Calculated properties

Within HSE06, nitrogen incorporated in place of oxygen in an amorphous In-Zn-O network (In-to-Zn ratio of 1 to 1) (oxygen position formerly bound to zinc (1.96 Å) and indium (2.02, 2.14 Å), electron chemical potential at the CBM, atomic references ½N2 and ½O2) (remark: a learned potential made the glass; not checked against measurements, and a related check on crystals missed; a single hole may be bound too weakly; one site in one model) is found to have a formation energy (charge 0) of 4.57 eV.

an S vacancy near the interface of amorphous HfO2 on monolayer WS2 (1.5 Å into the monolayer WS2 from interface 1, at a site bonded to 3 W, Fermi level at the VBM of monolayer WS2, against orthorhombic S8) was studied in HISS (remark: one site in one model; not checked against measurements), where its formation energy (charge 0) equals 3.34 eV, its formation energy (charge -1) equals 4.81 eV and its formation energy (charge -2) equals 7.07 eV.

F interstitial in 2:1:2 (In:Ga:Zn) amorphous In-Ga-Zn oxide (fluoride site in the -1 state, F–cation distances 1.95 Å (Ga), 1.95 Å (Zn), 2.25 Å (Zn), EF at the CB edge, vs. ½F2) was studied in HSE06 (relaxed in HSE06) (remark: a learned potential made the glass; not checked against measurements; one site in one model; includes a lasting rearrangement of the glass), where its formation energy (charge -1) equals -2.56 eV.

interstitial H near the interface of pseudomorphic Si on Si0.75Ge0.25(001) (8.2 Å into the Si0.75Ge0.25 from interface 1, bonded to 2 Si at charge +1, bonded to 1 Si at charge -1, Fermi level at the VBM of Si0.75Ge0.25, against H2 molecules) was studied in HISS (remark: one site in one model; not checked against measurements), where its formation energy (charge +1) equals 0.84 eV, its formation energy (charge 0) equals 1.83 eV and its formation energy (charge -1) equals 2.39 eV.

cyclo[C(CHCH2)CH(O)CHCHCHCH] adsorbed on Ru(10-15) was studied in rev-vdW-DF2 (remark: this method missed its lab check), where its formation energy (against CH4(g), H2O(g) and H2(g)) equals 5.80 eV.

Ni(tmeda)(C2H4)Cl adsorbed on Ni(111) (tmeda: tetramethylethylenediamine) was studied in r2SCAN+rVV10//rev-vdW-DF2 (remark: the same calculation in rev-vdW-DF2 missed its lab check; some starts fell apart, so it may be short-lived), where its formation energy (against Ni(s), CH4(g), NH3(g), HCl(g) and H2(g)) equals 5.72 eV.

Ti(HCl)CpNCl adsorbed on N/Ti-terminated TiN(100) was studied in RPBE//rev-vdW-DF2 (remark: the same calculation in rev-vdW-DF2 missed its lab check; some starts fell apart, so it may be short-lived), where its formation energy (against Ti(s), CH4(g), HCl(g), NH3(g) and H2(g)) equals 4.64 eV.

Within rev-vdW-DF2, cyclo[CH(SiCl)CHCHCHCH] adsorbed on Si-terminated TaSi2(10-12) (remark: this method missed its lab check) is found to have a formation energy (against HCl(g), SiH4(g), CH4(g) and H2(g)) of 3.66 eV.